CHCC(ads) → CCC(ads) + H(ads) on Si-terminated Mo₅Si₃(110); optB88-vdW//rev-vdW-DF2 (remark: the same calculation in rev-vdW-DF2 missed its lab check); activation energy from the adsorbed reactant: 1.12 eV
product complex of the gas-phase protolysis Pt(MeCp)(CH3)3 + PH3 → Pt(CH3)3(PH2) + MeCpH, singlet; MeCpH: 1-methylcyclopentadiene; ωB97M-V//ωB97X-D3(BJ) (remark: not checked against measurements); H_rel (298 K, separated reactants as zero): 45.1 kJ mol⁻¹
hydrogen interstitial (H_i) in low-density amorphous InGaZnO₄, density 4.75 g/cc, site average; HSE06 (relaxed in HSE06) + transition-state theory with r2SCAN prefactors (remark: a learned potential made the glass; not checked against measurements; leaves out hops that are too fast for the theory, which lowers the mean); log10 proton hopping rate [s⁻¹], lowest-Ea jump to a neighboring O, charge +1, 250 °C: 6.2; log10 proton hopping rate [s⁻¹], lowest-Ea jump to a neighboring O, charge +1, 400 °C: 7.7
adsorbate-free Ir(111), surface Ir atom (bonded to 9 Ir, and to C and Co of the adsorbate; 0.1 Å above the adsorbate-free surface's top heavy atom) beside the adsorbed product of the step CCTBA → CO* + C11H10Co2O5* (CCTBA dissociates at its Co-C bond), surface coverage 0.98 nm⁻²; r2SCAN+rVV10 (remark: the product may have lower forms); min. Ir-Ir bond distance: 2.73 Å; maximum Ir–Ir bond length: 2.81 Å; distance from surface Ir to the bonded C atom of the adsorbate: 2.09 Å; distance from surface Ir to the bonded Co atom of the adsorbate: 2.73 Å
(O₂)_i in amorphous In–Ga–Zn–O (In:Ga:Zn = 1:3:2), mean of void-adjacent sites; DFT-r2SCAN (remark: a learned potential made the glass; not checked against measurements; it may sooner change its charge at most sites; a lower hop is often missed; one hop doesn't show how mobile it is; the sites that gave a value needn't be typical); minimum activation energy for a single O₂ diffusion jump in the 0 charge state: 1.75 eV
yttrium-doped HfO₂ in the polar Pca2_1 phase, Y on 12.5% of cation sites with compensating V_O on 3.12% of O sites, film orientation (001), biaxial strain -2%, one Hf₂₈Y₄O₆₂ SQS, switching path: uniform, via Pbcm, oxygen through the cation planes; HSE06 on r2SCAN+rVV10 geometries; calculated band gap (at the transition state): 4.5 eV
bare monoclinic-phase HfO₂ (1̄11) substrate, Hf atom (bonded to 4 I, and to 2 O of the surface) of intact adsorbed HfI4, surface coverage 0.76 nm⁻²; PBEsol ΔSCF on r2SCAN+rVV10 geometries (remark: its lab check passed, but had no case like this; its calibration, in a metal, may not carry over; less sure for a transition metal in a compound); Hf 4f7/2 BE (vs. E_vac of the adsorbate-free surface, one-point calibration to experiment): 21.52 eV
a-GaZnO (Ga:Zn = 1:2), O atom (bonded to 2 Ga and 2 Zn; 3.57 Å from the defect) at an O vacancy with one H 2.6 Å away (charge -1; as H on metal; the missing O was bonded to 4 Zn; the metals nearest to the vacant site are Zn at 1.5 Å, Zn at 1.6 Å, Zn at 1.8 Å, Zn at 2.1 Å and Zn at 3.5 Å); DFT-r2SCAN (remark: such values missed their lab check; a learned potential made the glass; metals trap two of the electrons, and in HSE06 such forms are almost never as stable as charge +1); C_Q(¹⁷O): -3.40 MHz; quadrupolar asymmetry: 0.29
otherwise clean InP(110), reaction H* + H* → H2(g) (recombinative desorption) at two bonded surface atoms (In-H and P-H), 1.47 nm² cell; HSE06-D3(BJ)//r2SCAN+rVV10 (remark: not checked against measurements); reaction energy with products at infinite separation: 0.35 eV; ΔE(ads. products), pre-desorption reaction energy: 0.23 eV; desorption energy of the gas-phase product: 0.12 eV
ruthenium monosilicide (RuSi) in Pm3̄m, no. 221, osmium diffusion via vacancies, on the Ru sublattice, in a pair with one Ru vacancy; optB86b-vdW on r2SCAN geometries (remark: the same calculation in r2SCAN missed its lab check; sensitive to the numerical settings); diffusion activation energy at constant vacancy concentration: 4.30 eV
perovskite BaTiO3 with 2 Ca for Ba and 2 Zr for Ti in 8 formula units, one quasi-random cell, stress-free, space group Cm, pseudocubic axes a ≤ b ≤ c; DFT (LDA) (remark: not checked against measurements; the cell is polar, so this may be a frozen ferroelectric's response; includes local shifts around the defects); ionic polarization calculated from formal charges: 29.4 μC/cm2
gallium(III) nitride (GaN), nitrogen-site fluorine, charge 0, C1 symmetry, local vibrational mode: the only one, in a phonon gap; DFT-r2SCAN; fraction of the mode's kinetic energy localized on the defect's F atom: 0.78; fractional contribution to the mode kinetic energy from a Ga neighbour 1.94 Å away from the F of the defect: 0.07; fractional contribution to the mode kinetic energy from a Ga neighbour 1.96 Å away from the F of the defect: 0.05; angle of the mode eigenvector to the crystallographic c axis at the defect's fluorine atom: 32 deg
V_In with 2 added H near the a-HfO₂/a-In₂O₃ interface, depth in a-In₂O₃ = 3.0 Å, relative to interface 1; DFT-HSE06 (remark: one site in one model; this method missed its lab check); A_iso(17O) of the atom with the highest spin population, q = 0: -62.0 MHz
hydroxylated MgO(111), with 13.1 bridging OH per nm², recoil ejection of OH from the surface, individual trajectory after a 6.9 eV surface-normal kick toward the vacuum on OH as a whole, linked to the slab by 3 O–Mg bonds, its O located 0.96 Å below the uppermost atom, 0.91 nm² cell at 0 K; r2SCAN molecular dynamics (remark: the fragment may still share charge with the slab where its flight was stopped); sphere-integrated magnetic moment on the OH fragment after 6.21 fs: 0.00 μB; sphere-integrated magnetic moment on the OH fragment after 13.02 fs: 0.00 μB; sphere-integrated magnetic moment on the OH fragment after 19.26 fs: 0.00 μB; sphere-integrated magnetic moment on the OH fragment after 27.44 fs: 0.00 μB; sphere-integrated magnetic moment on the OH fragment after 36.31 fs: 0.00 μB; sphere-integrated magnetic moment on the OH fragment after 45.31 fs: 0.00 μB
the reaction AlH2(acac)* → AlH(acac)* + H* on Al/Cu-terminated θ-CuAl2(101), acac: acetylacetonate; optB88-vdW//rev-vdW-DF2 (remark: this method puts whole depositions too far uphill); ΔE of reaction with adsorbates at infinite separation: -0.29 eV
thermal atomic layer deposition of Mo on Mo(111) from MoF₆ and CH₃OH, with MoF₆ dosed first, doses: 10 Pa for 2 s then 100 Pa for 10 s, with 5 s purges; a mean-field microkinetic model on rev-vdW-DF2 (worse than guessing on published processes) (remark: this model missed its lab check; saturation is unsure, as dense layers rebuild the surface; no growth of Mo, with solid MoF3 favoured; that may be false, as this functional puts deposition too far uphill); net growth per cycle of molybdenum at a deposition temperature of 200 °C: 0.00 atoms/nm²
titanium monosilicide (TiSi) in Pnma, no. 62, pair made of carbon in an interstitial position and a missing titanium atom, in a hole beside the vacant site; RPBE (remark: not checked against measurements); formation energy relative to that of another arrangement of the same pair: -0.24 eV; ΔEf relative to the most stable C site (Ti-rich limit set by E_f = 0 for a native defect): 4.71 eV; ΔEf relative to the most stable C site (Si-rich limit set by E_f = 0 for a native defect): 0.00 eV; relative formation energy of C (most stable site = 0) at chemical potentials midway between the two limits: 1.51 eV
monoclinic zirconium oxide in P2₁/c, no. 14, pair made of oxygen-site carbon and zirconium-site strontium, charge +2, on the O site with 3 Zr at 2.05 to 2.16 Å, atom: Sr with 6 O at 2.34 to 2.48 Å and 1 C at 2.95 Å, part of the defect; HSE06 ΔSCF on r2SCAN geometries (remark: such values missed their lab check, which had only other elements); Sr 3d BE shift referenced to the strontium-on-zirconium defect with charge -2: 2.02 eV
Si(001)-2×1 with the top layer replaced by Ge, H-covered elsewhere, band of the rock of SiH2 bonded to two Ge (one mode per cell) at the reacting site before the step SiH2* → Si* + H2(g) (bridging the two atoms of one dimer (Ge and Ge)), lateral cell size 2.4 nm²; DFT-PBEsol (remark: not checked against measurements); IR intensity per cell with the field normal to the surface: 0.0 km/mol
gas-phase formation of Si(CH₃)₂(OCH₃)₂ and CH₄ from Si(CH₃)₃(OCH₃) and CH₃OH by protonolysis; ωB97X-D3(BJ); entropy of reaction at 298 K and 1 bar: -26.0 J/(mol K); ΔZPVE from reactants to products: -1.2 kJ mol⁻¹
single Hf atom adsorbed on monolayer 1T-ZrS₂; rev-vdW-DF2 (remark: the same calculation in r2SCAN+rVV10 missed its lab check on metal adatoms); adatom adsorption energy, E_ads = E(slab+atom) − E(slab) − E(atom): -5.641 eV
a-GaZnO (Ga:Zn = 2:1), Ga atom (bonded to 4 O; 3.21 Å from the defect) at an O vacancy holding one H (charge -1; as H on metal; the missing O was bonded to 2 Ga and 1 Zn; nearest metals Ga at 1.4 Å, Zn at 1.8 Å, Ga at 2.2 Å, Ga at 3.1 Å and Ga at 3.2 Å); DFT-r2SCAN (remark: such values missed their lab check; a learned potential made the glass; metals trap two of the electrons); ⁷¹Ga C_Q: -14.7 MHz; quadrupolar asymmetry: 0.58
adsorbate-free Rh(111), Cl atom (bonded to Nb, and to Rh of the surface; one of 2 alike) of intact adsorbed NbCl5, surface coverage 1.01 nm⁻²; r2SCAN ΔSCF on r2SCAN+rVV10 geometries (remark: not checked against measurements; at best metastable, as a reacted form is lower); ΔEB(Cl 2p3/2) + Φ(adsorbate-free surface), relative to the average over 5 Cl bonded to Nb in gaseous NbCl₅: -2.13 eV; initial-state part of the Cl 2p3/2 shift (relative to Cl bonded to Nb in gaseous NbCl5, a mean over 5 such atoms, after adding the adsorbate-free surface's work function): 0.35 eV; final-state (screening) part of the Cl 2p3/2 shift (relative to Cl bonded to Nb in gaseous NbCl5, a mean over 5 such atoms, after adding the adsorbate-free surface's work function): -2.48 eV
lutetium-doped Hf₀.₅Zr₀.₅O₂ in the polar Pca2_1 phase, Lu on 6.25% of cation sites with compensating V_O on 1.56% of O sites, Hf₁₅Zr₁₅Lu₂O₆₃ SQS (one configuration), (111) film strained biaxially by 0%, collective polarization reversal, o-t-o path; r2SCAN+rVV10; mean anion displacement relative to the cations: 0.540 Å; average effective charge carried by an anion during switching: -1.96 e